In experiments on Ge2Se3 (amorphous), the optical gap is 1.8 eV. At the HSE06 level, Ge₂Se₃ in C2/m, no. 12 shows a calculated bandgap energy of 0.00 eV.

According to PBEsol, neutral Mg on the Rh site (Mg(Rh)) in PtRhMg₆ in C2/m, no. 12 (32-atom cell) has a D(E) averaged from about 0.4 eV below to about 0.4 eV above EF of 0.355 states/eV per atom.

At the r2SCAN level, a neutral vacancy on the Y sublattice (V(Y)) (next to 16 Ga) in Ga₇PdY₂ in P4mm, no. 99 (30-atom cell) shows a D(E) averaged from about 0.4 eV below to about 0.4 eV above EF of 0.300 states/eV per atom.

At the MACE-MPA-0 (machine-learned potential) level, the (100) surface of SrPdZnGe2 in I-4m2 (4.3 Å film) shows a surface energy of 0.80 J/m2.

At the r2SCAN+SOC level, neutral Mo on the Ta site (Mo(Ta)) in Mo₅WTa in I4mm, no. 107 (35-atom cell, from the pure elements) (remark: doubtful: it includes the strain energy of another functional's geometry) shows a formation enthalpy of 0.65 eV.

According to SOGGA, a neutral vacancy on the Au sublattice (V(Au)) (next to 11 Au, 1 Ba and 1 Zn) in ZnAu₁₁Ba in P-1, no. 2 (26-atom cell, from the pure elements) (remark: doubtful: it includes the strain energy of another functional's geometry) has a formation enthalpy of 0.70 eV.

According to LDA, Mg₃BN₃ in P6₃/mmc, no. 194 has a calculated maximum bandgap in the neighbourhood of the Fermi energy of 1.346 eV and a calculated E_gap (HOMO-LUMO) of 1.346 eV.

At the HSE06 level, Pd₄SrSi₂ in P4₂/mnm, no. 136 shows a D(E) averaged from about 0.4 eV below to about 0.4 eV above EF of 0.382 states/eV per atom.

At the r2SCAN+D3(BJ)-ATM level, a Ta dopant on a Cu site (Ta(Cu)) in ilmenite-type VCuO₃ in R-3, no. 148 (1 in 8) shows a total spin magnetic moment of the cell of 4 μ_B and a largest atomic spin magnetic moment of 0.820 μ_B.

According to LDA, a (10-10) film of ScZr2N3 (about 11 Å thick ({211} on the underlying cubic axes), with O for the outermost N) has a vacuum work function of 3.94 eV.

At the PBEsol level, the (11-20) surface plane of CrMoC in P3m1, no. 156 (7.3 Å film) shows a nearest-neighbor distance averaged over all atoms of 1.957 Å, a film thickness measured between the outermost atomic centers of 5.976 Å and a minimum interatomic distance of 1.876 Å.

According to BEEF-vdW, neutral Co on the Cu site (Co(Cu)) (next to 5 Al, 2 Co and 4 Cu) in Al₄Cu₅Co in C2/m, no. 12 (30-atom cell) has a D(E) averaged from about 0.4 eV below to about 0.4 eV above EF of 0.535 states/eV per atom, a near-EF spin polarization of -36.64 %, a total spin magnetic moment of the cell of 4.703 μ_B and a largest atomic spin magnetic moment of 1.267 μ_B.